Compound, Space group, Method, Magnetic moment [μ_B/atom]
InSbS, "C2/m, no. 12", rev-vdW-DF2, 0.00